r2SCAN+rVV10 run on fluorinated monoclinic-phase ZrO2(-111), surface F density 18.0 nm⁻², etch step *ZrF4 + HCl(g) → *ZrF4-Cl + H (on 1 O), where Cl is shared with Zr (HCl splitting its H-Cl bond), r(Zr–O) 1.97, 1.99 and 2.24 Å, r(Zr–F) 2.02, 2.07, 2.16 and 2.36 Å in the initial state, 1.33 nm² cell (remark: the saddle may be that of another motion; the surface is metastable, as it has a lower form; so low a frequency is only rough) finished: lower bound on the transition state's imaginary frequency = 48 cm-1
HSE06 run on α-Al2O3 (R-3c), Ga_Al-Ga_Al associate, charge +1, spin 1/2, about C1 symmetry, nucleus: Al with 6 O at 1.82 to 1.99 Å, 1.86 Å from the atom with the most spin finished: quadrupole coupling eQVzz/h of ²⁷Al = -2.82 MHz, field-gradient asymmetry η = 0.70, net spin on the atom (in its Voronoi cell) = -0.009 electrons, net s spin on the atom (in its PAW sphere) = -0.003 electrons, net p spin on the atom (in its PAW sphere) = -0.005 electrons, net d spin on the atom (in its PAW sphere) = -0.002 electrons
r2SCAN ΔSCF on r2SCAN+rVV10 geometries run on bare α-quartz SiO2(0001), closed by siloxane bridges, C atom (in C3H9Si; bonded to 3 H and Si; one of 3 alike) of the adsorbed product of the step SiMe3(NMe2) → SiMe3* + NMe2*, 0.70 nm⁻² coverage (remark: not checked against measurements; the product may have lower forms) finished: core-level C 1s binding-energy shift (relative to C bonded to 3 H and Si in gaseous SiMe3(NMe2)) = -0.13 eV, initial-state part of the C 1s shift (relative to C bonded to 3 H and Si in gaseous SiMe3(NMe2)) = 0.55 eV, final-state (screening) part of the C 1s shift (relative to C bonded to 3 H and Si in gaseous SiMe3(NMe2)) = -0.68 eV
r2SCAN run on hexagonal La2O3 (P-3m1), Si_La-H_i associate, in the q = -2 charge state (remark: such values missed their lab check) finished: initial-state O 1s binding-energy shift from the perfect crystal (one atom 0.6 Å from the defect's centre) = 0.33 eV, initial-state O 1s binding-energy shift from the perfect crystal (one atom 2.7 Å from the defect's centre) = 0.52 eV, initial-state O 1s binding-energy shift from the perfect crystal (one atom 2.8 Å from the defect's centre) = -0.16 eV, initial-state O 1s binding-energy shift from the perfect crystal (one atom 2.9 Å from the defect's centre) = -0.05 eV, initial-state O 1s binding-energy shift from the perfect crystal (one atom 3.2 Å from the defect's centre) = -0.15 eV, initial-state O 1s binding-energy shift from the perfect crystal (one atom 3.3 Å from the defect's centre) = 0.31 eV
r2SCAN+rVV10 run on a-GeSe, reaction Ge-Ge + H2S → Ge-SH + H-Ge of one molecule with one Ge-Ge bond, at one 2.59 Å bond picked for a low transition state, with the attacked Ge bonded to 3 Se and 1 Ge, and the leaving Ge to 2 Se and 2 Ge at angles of 95°, 100° and 168° to the bond, at the transition state (remark: a learned potential made the glass; other bonds change too; a higher saddle may lie on the way) finished: imaginary wavenumber with the rest of the glass held still = 138 cm-1, distance from the attacked Ge to the leaving Ge = 3.24 Å, distance from the attacked Ge to the molecule's S = 3.21 Å, distance from the molecule's S to the transferred H = 1.74 Å, distance from the leaving Ge to the transferred H = 1.65 Å
HSE06 on r2SCAN+rVV10 geometries run on Si-doped layered hexagonal AlN with charge-compensating cation vacancies (Si on 6.25%, vacancies on 2.08% of cation sites), layers held flat, epitaxially strained to the (0001) plane of the wurtzite phase at -1% biaxial strain, single Al44Si3N48 SQS (remark: this method missed its lab check) finished: computed band gap (counting any defect levels) = 4.67 eV
r2SCAN run on indium zinc oxide (amorphous, 1 In per 2 Zn), Zn atom (bonded to 4 O; 2.24 Å from the defect) at interstitial H (charge -1; as a hydroxyl; nearest metals Zn at 2.2 Å, Zn at 2.2 Å, Zn at 2.6 Å, In at 2.7 Å and In at 2.9 Å) (remark: such values missed their lab check; a learned potential made the glass; it may ionize in a larger cell; metals trap two of the electrons, and in HSE06 such forms are almost never as stable as charge +1) finished: quadrupole coupling C_Q of ⁶⁷Zn = 21.8 MHz, field-gradient asymmetry η = 0.22
rev-vdW-DF2 run on Rh in place of one Si atom in the top plane of the Si-terminated TaSi2(10-12) surface, Rh relaxes off the site (remark: this method missed its lab check on pure metals) finished: substitution energy (Rh taken from solid Rh, Si returned to solid Si) = 1.16 eV, segregation energy (from the like site 4.2 Å deep, negative if this site is favored) = 0.02 eV
G0W0@ωB97X-D3(BJ)//ωB97X-D3(BJ) run on gaseous InCl2(OSiH3), name: dichloro(siloxo)indium (remark: not checked against measurements) finished: binding energy of occupied level 2 (counted from the highest, with levels of like energy grouped) = 12.2 eV, binding energy of occupied level 3 (counted from the highest, with levels of like energy grouped) = 12.5 eV, binding energy of occupied level 4 (counted from the highest, with levels of like energy grouped) = 12.9 eV, binding energy of occupied level 5 (counted from the highest, with levels of like energy grouped) = 13.7 eV, binding energy of occupied level 6 (counted from the highest, with levels of like energy grouped) = 13.9 eV, binding energy of occupied level 7 (counted from the highest, with levels of like energy grouped) = 14.0 eV
harmonic transition-state theory on rev-vdW-DF2 run on scission of surface-bound CNH2 into surface-bound NH2 and a carbon adatom on the Co/Si termination of CoSi2(110) (remark: this method missed its lab check on barriers) finished: log10 of the forward rate constant in s⁻¹ (200 °C) = -2.7, log10 of the forward rate constant in s⁻¹ (300 °C) = -0.1, log10 of the forward rate constant in s⁻¹ (400 °C) = 1.8, log10 of the backward rate constant in s⁻¹ (300 °C, per site at unit coverages) = -2.8
LC-ωPBE-D3(BJ)/SMD//B3LYP-D4 run on the aqueous cleavage of the Si-Si bond of SiH(OSiH3)2-SiH3 (a cluster model of silicon's native oxide) by acid hydrolysis with H3O⁺, 3 further explicit waters, etchant at 1 mol/L, direct path with no adduct (remark: this method missed its lab check; the change with temperature is unreliable; probably too high, as the hydronium must stay beside the bond) finished: log10 of the Eyring rate per bond in s⁻¹ (80 °C, 1 mol/L of etchant) = -13.9, log10 of the Eyring rate per bond in s⁻¹ (160 °C, 1 mol/L of etchant) = -10.9
optB88-vdW//rev-vdW-DF2 run on cyclo[CCH(O)CH2CH2CCHCH2CH2] surface species on iridium (100) (remark: the same calculation in rev-vdW-DF2 missed its lab check; some starts fell apart, so it may be short-lived) finished: formation energy (against H2O(g), CH4(g) and H2(g)) = 6.00 eV
RPBE//rev-vdW-DF2 run on adsorbed Mo(C6H6)(CO)3 on Mo(110) with preadsorbed H at 11.4 atoms/nm², A = 1.75 nm² (remark: the same calculation in rev-vdW-DF2 missed its lab check on clean surfaces; it may split as it lands) finished: change in adsorption energy from the clean surface (positive if weaker) = 0.91 eV
B3LYP-D4/C-PCM run on aqueous cleavage of the Si-Si bond of Si(OH)-Si at a corner of a ten-atom cage cut from silicon and capped with H, as on a (111) face (a cluster model of silicon) by HF with H3O⁺, extra explicit H2O: 3, etchant: 1 mol/L, preassociated, mechanism: associative (remark: this method missed its lab check; a lower path may exist) finished: Gibbs energy rise at 25 °C (between the two points that set ωB97M-V's barrier) = 126.9 kJ/mol
r2SCAN with a full core hole run on amorphous In2O3, O atom (neighbours In at 2.08 Å (which has 5 O), In at 2.20 Å (6 O), In at 2.29 Å (5 O), In at 2.45 Å (6 O); 2.32 Å from the defect) at an O vacancy (charge +2; the missing O was bonded to 4 In; nearest metals In at 2.5 Å, In at 2.5 Å, In at 2.5 Å, In at 2.7 Å and In at 3.5 Å), 1 eV broadening, energy scale calibrated to ZnO's measured peak (remark: not checked against measurements; a learned potential made the glass) finished: peak cross-section of the O K-edge absorption (1st of 3 peaks) = 0.80 Mb, peak cross-section of the O K-edge absorption (2nd of 3 peaks) = 0.76 Mb, peak cross-section of the O K-edge absorption (3rd of 3 peaks) = 0.36 Mb
HSE06 run on MgZn7Se8 (F-43m), interstitial H, an ordered alloy (remark: a lower state may be missing; the host's gap may be too narrow) finished: transition level above valence band (+1/-1) = 1.71 eV, transition level below conduction band (+1/-1) = 0.79 eV
PBEsol on rescaled r2SCAN geometries run on NiSi (Pnma), one I atom captured by the Ni monovacancy, 5 Ni and 4 Si around I, one Si hop giving V_Si + Si_Ni, vacancy E_f included, relative to I in I2(g) and removed Ni in its elemental phase (remark: not checked against measurements) finished: solution energy (without zero-point energy) = 6.11 eV, solution energy (with zero-point energy from r2SCAN) = 6.14 eV
r2SCAN-D4//ωB97X-D3(BJ) run on gas-phase dissociation Sc(OH)(OiPr)2 → Sc(OH)(OiPr) + OiPr (remark: not checked against measurements) finished: bond dissociation energy at 0 K = 4.79 eV
PBE0-D3(BJ)/SMD//B3LYP-D4 run on neutral hydrolysis of the Si–C bond of the SiC or SiCO model cluster Si(OH)3-CH2Si(OH)3 in water, pure water, 3 explicit water molecules added, via the associative pathway (remark: this method missed its lab check; in ωB97M-V/SMD it lies below a neighboring minimum, so is no barrier from that side) finished: Gibbs energy of the first transition state relative to the separated reactants (Si-O forms and 2 H transfers, 25 °C) = 86.1 kJ/mol
harmonic transition-state theory on r2SCAN+rVV10//rev-vdW-DF2 run on MoF6* → MoF5* + F* on Mo-precovered, Si-terminated tetragonal MoSi2(112) (19.4 Mo/nm²), A = 1.24 nm² (remark: the same calculation in rev-vdW-DF2 missed its lab check on clean surfaces' barriers; an adsorbed state may be short-lived; may be too fast, as any rise to the separated fragments isn't counted; further bonds break past the saddle) finished: log10 of the forward rate constant in s⁻¹ (200 °C) = 12.3, log10 of the forward rate constant in s⁻¹ (300 °C) = 12.4, log10 of the forward rate constant in s⁻¹ (400 °C) = 12.5
optB88-vdW//rev-vdW-DF2 run on SiH3N(CH3)2* → SiH2N(CH3)2* + H* on NiSi2(111), Si-terminated, 5.2 CH2CHCH2 nm⁻² precoverage, A = 1.15 nm² (remark: the same calculation in rev-vdW-DF2 missed its lab check on clean surfaces' barriers; the layer has a lower arrangement that the search missed; the surface itself rearranges; the search may have missed a lower arrangement of the layer; the barrier may be too low, as DFT didn't follow the whole path) finished: energy of the transition state relative to the gas-phase reactant = 1.40 eV
PBEsol ΔSCF on r2SCAN+rVV10 geometries run on amorphous InGaZnO4 surface with OH at an areal density of 6.9 nm⁻², N atom (in C12H29N3Ta; bonded to 2 C and Ta, and to Ga of the surface) of the adsorbed product of the step O-H* + Ta(NtBu)(NEt2)3 → O-Ta(NtBu)(NEt2)2* + HNEt2, 0.86 nm⁻² coverage (remark: not checked against measurements; one small patch, and a learned potential made the glass; the surface is metastable, as it has a lower form; the product may have lower forms) finished: core-level N 1s binding-energy shift (relative to N bonded to 2 C and Ta in gaseous Ta(NtBu)(NEt2)3) = 0.41 eV
HSE06 ΔSCF on r2SCAN+rVV10 geometries run on monoclinic HfO2(-111) hydroxylated to 2.3 bridged and 2.3 terminal OH groups/nm², C atom (in C6H14O2Ti; bonded to 3 H and C; 2.4 Å above the adsorbate-free surface's top heavy atom; one of 2 alike) of the adsorbed product of the step O-H* + O-Ti(OiPr)3* → (O)2Ti(OiPr)2* + iPrOH (earlier: Ti(OiPr)4 binds at O-H and loses OiPr as iPrOH), 0.76 nm⁻² coverage (remark: not checked against measurements; the product may have lower forms) finished: core-level C 1s binding-energy shift (relative to C bonded to 3 H and C in gaseous Ti(OiPr)4) = -0.74 eV
optB88-vdW//rev-vdW-DF2 run on the reaction Al(CH3CH(CH2)CH3)3* → Al(CH3CH(CH2)CH3)2* + CH3CH(CH2)CH3* on Al/Sc-terminated Al3Sc(111) precovered with 2.0 Me-amd per nm², 2.03 nm² cell, Me-amd: N,N'-dimethylacetamidinate (remark: the same calculation in rev-vdW-DF2 missed its lab check on clean surfaces' barriers; the layer rearranges into a higher form than its reference, and a lower one may exist) finished: activation barrier from the adsorbed reactant = 0.50 eV, energy of the transition state relative to the gas-phase reactant = -0.54 eV, energy of the transition state less that on the clean surface, both relative to the gas = 0.85 eV